Calculated properties

PbHgSSe (Pmm2) was studied in DFT-PBEsol, where its formation energy equals -0.22 eV atom⁻¹.